r²SCAN+U+rVV10 shifted to the HSE06 gap predicts that V2O2(OH)3 (Cm) has a RI (long-wavelength limit) of 2.22, an electronic dielectric constant of 4.94, a n(589 nm) of 2.46, a Δn(λ → ∞) of 0.801, a Δn(589 nm) of 1.250 and a photon energy hν at the 1 per micron onset of direct absorption of 2.74 eV.